DFT results

the amorphous-SiO2/mostly crystalline HfO2 interface with an oxide layer of Ac and Zr in a 50:50 ratio was studied in r²SCAN with HSE06's opening (remark: a learned potential made the glass), where its calculated slab gap equals 4.948 eV.

the amorphous-SiO2/mostly crystalline HfO2 interface with an oxide layer of Dy and Nb in a 50:50 ratio was studied in r²SCAN with HSE06's opening (remark: a learned potential made the glass; 4f levels left out), where its calculated slab gap equals 4.315 eV.

Within r²SCAN with HSE06's opening, amorphous SiO2/largely crystalline HfO2 with an oxide layer of 50% Al and 50% Ta (remark: a learned potential made the glass) is found to have a calculated slab gap of 4.883 eV.

Within r²SCAN with HSE06's opening, the amorphous-SiO2/mostly crystalline HfO2 interface with an oxide layer of Ca and Pr in a 50:50 ratio (remark: a learned potential made the glass; 4f levels left out) is found to have a calculated slab gap of 4.832 eV.

amorphous SiO2/largely crystalline HfO2 with an oxide layer of 75% W and 25% Yb was studied in r²SCAN with HSE06's opening (remark: a learned potential made the glass; 4f levels left out), where its calculated slab gap equals 3.761 eV.

the amorphous-SiO2/mostly crystalline HfO2 interface with an oxide layer of P and Ti in a 75:25 ratio was studied in r²SCAN with HSE06's opening (remark: a learned potential made the glass), where its calculated slab gap equals 4.055 eV.

Within r²SCAN with HSE06's opening, amorphous SiO2/largely crystalline HfO2 with an oxide layer of 50% Al and 50% B (remark: a learned potential made the glass) is found to have a calculated slab gap of 4.957 eV.

a-SiO2/largely crystalline HfO2 with a dipole layer of Ca oxide dosed at 3.6×10¹⁴ cations cm⁻² was studied in r²SCAN with HSE06's opening (remark: a learned potential made the glass; this method failed its lab check), where its calculated slab gap equals 4.924 eV.

the amorphous-SiO2/mostly crystalline HfO2 interface with an oxide layer of Ta and Ga in a 75:25 ratio was studied in r²SCAN with HSE06's opening (remark: a learned potential made the glass), where its calculated slab gap equals 4.807 eV.

the amorphous-SiO2/mostly crystalline HfO2 interface with an oxide layer of Al and Ba in a 75:25 ratio was studied in r²SCAN with HSE06's opening (remark: a learned potential made the glass), where its calculated slab gap equals 4.964 eV.

the amorphous-SiO2/mostly crystalline HfO2 interface with an oxide layer of Nb and Ca in a 75:25 ratio was studied in r²SCAN with HSE06's opening (remark: a learned potential made the glass), where its calculated slab gap equals 4.162 eV.

Within r²SCAN with HSE06's opening, the amorphous-SiO2/mostly crystalline HfO2 interface with an oxide layer of Ca and Ra in a 75:25 ratio (remark: a learned potential made the glass) is found to have a calculated slab gap of 4.704 eV.

Within r²SCAN with HSE06's opening, a-SiO2/largely crystalline HfO2 with a dipole layer of Ho oxide dosed at 3.6×10¹⁴ cations cm⁻² (remark: a learned potential made the glass; this method failed its lab check; 4f levels left out) is found to have a calculated slab gap of 5.038 eV.

Within r²SCAN with HSE06's opening, the amorphous-SiO2/mostly crystalline HfO2 interface with an oxide layer of Ta and Y in a 75:25 ratio (remark: a learned potential made the glass) is found to have a calculated slab gap of 4.767 eV.

Within r²SCAN with HSE06's opening, the amorphous-SiO2/mostly crystalline HfO2 interface with an oxide layer of Y and Mo in a 75:25 ratio (remark: a learned potential made the glass) is found to have a calculated slab gap of 3.554 eV.

the amorphous-SiO2/mostly crystalline HfO2 interface with an oxide layer of Ho and Tl in a 50:50 ratio was studied in r²SCAN with HSE06's opening (remark: a learned potential made the glass; 4f levels left out), where its calculated slab gap equals 4.222 eV.

Within r²SCAN with HSE06's opening, the amorphous-SiO2/mostly crystalline HfO2 interface with an oxide layer of Yb and Ti in a 75:25 ratio (remark: a learned potential made the glass; 4f levels left out) is found to have a calculated slab gap of 4.384 eV.

Within r²SCAN with HSE06's opening, amorphous SiO2/largely crystalline HfO2 with an oxide layer of 75% Ca and 25% Sn (remark: a learned potential made the glass) is found to have a calculated slab gap of 4.291 eV.

Within r²SCAN with HSE06's opening, the amorphous-SiO2/mostly crystalline HfO2 interface with an oxide layer of Gd and Zr in a 50:50 ratio (remark: a learned potential made the glass; 4f levels left out) is found to have a calculated slab gap of 5.046 eV.

Within r²SCAN with HSE06's opening, amorphous SiO2/largely crystalline HfO2 with an oxide layer of 75% Po and 25% Ta (remark: a learned potential made the glass) is found to have a calculated slab gap of 3.719 eV.

the amorphous-SiO2/mostly crystalline HfO2 interface with an oxide layer of U and Yb in a 75:25 ratio was studied in r²SCAN with HSE06's opening (remark: a learned potential made the glass; 4f levels left out), where its calculated slab gap equals 2.610 eV.

the amorphous-SiO2/mostly crystalline HfO2 interface with an oxide layer of La and Ga in a 75:25 ratio was studied in r²SCAN with HSE06's opening (remark: a learned potential made the glass), where its calculated slab gap equals 5.117 eV.

Within r²SCAN with HSE06's opening, amorphous SiO2/largely crystalline HfO2 with an oxide layer of 75% Sn and 25% Ce (remark: a learned potential made the glass) is found to have a calculated slab gap of 2.899 eV.

a-SiO2/largely crystalline HfO2 with a dipole layer of Mo oxide dosed at 3.6×10¹⁴ cations cm⁻² was studied in r²SCAN with HSE06's opening (remark: a learned potential made the glass; this method failed its lab check), where its calculated slab gap equals 3.310 eV.

Within r²SCAN with HSE06's opening, amorphous SiO2/largely crystalline HfO2 with a layer of Sr oxide (remark: a learned potential made the glass) is found to have a calculated slab gap of 4.649 eV.

Within r²SCAN with HSE06's opening, amorphous SiO2/largely crystalline HfO2 with an oxide layer of 75% Zr and 25% Mg (remark: a learned potential made the glass) is found to have a calculated slab gap of 5.007 eV.

the amorphous-SiO2/mostly crystalline HfO2 interface with an oxide layer of Ca and Na in a 50:50 ratio was studied in r²SCAN with HSE06's opening (remark: a learned potential made the glass), where its calculated slab gap equals 4.641 eV.